At the r²SCAN level, europium(II) orthosilicate (Pnma) shows a number of 5d electrons per europium atom in filled states of 0.8, a centroid of the occupied Eu 5d PDOS (E_VBM = 0) of -6.77 eV, a number of 4f electrons per europium atom in filled states of 7.0, a centroid of the occupied Eu 4f PDOS (E_VBM = 0) of -0.43 eV, a number of 3p electrons per silicon atom in filled states of 0.9 and a centroid of the occupied Si 3p PDOS (E_VBM = 0) of -8.16 eV.
According to r²SCAN, GdPdSb₂ (P4/nmm) has an avg. Bader vol. (Gd) of 18.4 Å^3, an avg. Bader vol. (Pd) of 19.4 Å^3 and an avg. Bader vol. (Sb) of 28.9 Å^3.
At the r²SCAN level, CoMn5S8 (F-43m) shows a magnetization of 0.37 T and a spin polarization of the density of states at the Fermi level of 100 %.
At the r2SCAN+rVV10 level, BaSrCuGa (R3m) shows an average Ba Bader charge of 0.84 e, an average Sr Bader charge of 0.95 e, an average Cu Bader charge of -0.78 e and an average Ga Bader charge of -1.01 e.
According to r²SCAN, Y2Rh2In (C2/c) has a C46 of 1.1 GPa.
At the r²SCAN level, CuAu₄Ga₂ (R3̄m) shows a C_abs/V of a small sphere in water (400–700 nm) of 23 μm²/μm³ and a C_abs/V of a small sphere in water (700–1350 nm) of 1.3 μm²/μm³.
According to r2SCAN+rVV10, CeS₂Cl₂ (C2/m) has a Cl-site V_zz of -3.48 ×10²¹ V/m², a (V_xx − V_yy)/V_zz at the Cl site of 0.92, an absolute value of the nuclear quadrupole coupling constant of chlorine of 6.88 MHz and a highest Cl NQR frequency of 3.89 MHz.
At the r²SCAN level, Sc4Al3 (P6/mmm) shows an imaginary part of the interband dielectric function at 0.5 eV of 29, an imaginary part of the interband dielectric function at 0.75 eV of 31, an imaginary part of the interband dielectric function at 1 eV of 38, an imaginary part of the interband dielectric function at 1.25 eV of 25, an imaginary part of the interband dielectric function at 1.5 eV of 22 and an imaginary part of the interband dielectric function at 2 eV of 21.
At the r²SCAN level, LaRhCuZn (R3m) shows an unscreened intraband plasma energy of 4.08 eV, a smallest principal value of unscreened ħω_p of 3.06 eV, a lowest plasmon energy ħω_pl of 8.70 eV, a Q_LSP (−ε′/ε″) at 633 nm of 0.20, a fraction of incident sunlight absorbed by an opaque specimen of 39 % and a visible light transmittance of a 10 nm film of 26 %.
At the r2SCAN shifted to the HSE06 gap level, Ba₂YBiO₆ (C2/m) shows a direct absorption onset at α = 1 μm⁻¹ of 4.23 eV, a calculated onset–gap separation (E_onset − E_gap) of 0.49 eV, a direct absorption onset at α = 10 μm⁻¹ of 4.50 eV, an optical absorption coefficient for vertical transitions at a wavelength of 589 nm of 0.00 per μm and an ideal solar conversion efficiency of a 0.5 micron thick PV cell without phonon-assisted absorption of 0.0 %.
According to r2SCAN+rVV10 shifted to the HSE06 gap, NpI₂Cl₅ (P1̄) has a refractive index n for 589 nm light polarised at 42° to the c axis of 1.19, an index of refraction at 24° to the a-axis for a wavelength of 589 nm of 1.86 and a refractive index for 589 nm light polarised perpendicular to (010) of 2.71.
At the r²SCAN level, SrYGa (Cmcm) shows a modulus of rigidity of 22.0 GPa, a modulus of elasticity in tension of 52.5 GPa, a transverse contraction ratio of 0.19, a theoretical density of 3.98 g/cm3, a modulus of hydrostatic compression of 26.2 GPa and an A^U of 0.86.